DFT results

[DFT-r2SCAN] one oxygen atom introduced into the amorphous W2C structure, single structural model, most stable position, neighboring tungsten atoms at 2.04, 2.07, 2.09 and 2.10 Å, no zero-point correction (remark: not checked against measurements; a learned potential made the glass): solution energy at the most stable site (per atom, from triplet O2 gas) = -2.00 eV
[DFT-r2SCAN] one carbon atom introduced into the amorphous W2N structure, averaged over cells, excluding ZPE (remark: not checked against measurements; the glass itself settled at a site, which makes this unsure; a learned potential made the glass): solution energy at the most stable site (per atom, from diamond) = -0.77 eV
[DFT-r2SCAN] one oxygen atom introduced into the amorphous W36Si14N50 structure, in one cell, at the most stable site, with nearby atoms Si 1.63, W 2.02, W 2.21 Å away, without zero-point energy (remark: not checked against measurements; a learned potential made the glass): solution energy at the most stable site (per atom, from triplet O2 gas) = -4.37 eV
[DFT-r2SCAN] one fluorine atom introduced into the amorphous Ta4N5 structure, in one cell, at the most stable site, with nearby atoms Ta 2.23, Ta 2.26, N 2.44, Ta 2.65, Ta 2.73 Å away, without zero-point energy (remark: not checked against measurements; a learned potential made the glass): solution energy at the most stable site (per atom, from F2 gas) = -4.37 eV
[RPBE on rescaled r2SCAN geometries] an extra O atom in amorphous Al60Ti40, in one cell, at the most stable site, with nearby atoms Ti 1.95, Ti 1.99, Ti 2.08, Ti 2.14, Ti 2.20 Å away, without zero-point energy (remark: not checked against measurements; a learned potential made the glass): solution energy at the most stable site (per atom, from triplet O2 gas) = -4.31 eV
[RPBE on rescaled r2SCAN geometries] an extra O atom in amorphous Ru72B28, in one cell, at the most stable site, with nearby atoms Ru 1.98, Ru 1.98, Ru 2.01, Ru 2.02 Å away, without zero-point energy (remark: not checked against measurements; a learned potential made the glass): solution energy at the most stable site (per atom, from triplet O2 gas) = -0.13 eV